{"compound": "Ga4Ti2Zr", "space_group": "I4/mmm", "method": "linear response in r²SCAN", "electron-phonon mass enhancement parameter λ": 0.44}